| formula | system | functional | remark | ⁷⁵As nuclear quadrupole coupling constant [MHz] | net spin within the atom's Voronoi cell [electrons] |
|---|---|---|---|---|---|
| ZB GaAs | iridium atom occupying a gallium lattice site, charge 0, spin 1, about Cs symmetry, nucleus: As with 4 Ga at 2.45 to 2.46 Å, 6.19 Å from the atom with the most spin, mean of 4 alike | PBEsol on HSE06 geometries | the ground state is unsure | 8.17 | 0.023 |